Compound & Case & Theory & Remark & Reaction energy per molecule (from the uncoated surface and the gas, negative if favourable) [eV] \\
\hline
bare wurtzite ZnO(10-10) & ordered monolayer of the carboxylic acid C7H5F9O2 (R-COOH → RCOO* + H*, R = 1H,1H,2H,2H-perfluorohexyl, H* on a surface anion), 1.99 molecules per nm², 1 per cell & r²SCAN+rVV10 on rev-vdW-DF2 geometries & not checked against measurements & -3.27 \\
pristine (111) facet of Ag & ordered monolayer of the alkyne C20H38 (R-C≡CH → RCC* + ½ H2, R = octadecyl), coverage 5.56 molecules nm⁻², 2 per surface cell & optB88-vdW on rev-vdW-DF2 geometries & not checked against measurements & -2.17 \\